First-principles data

* BaAg2 (P6/mmm): r2SCAN bulk elastic modulus 37 GPa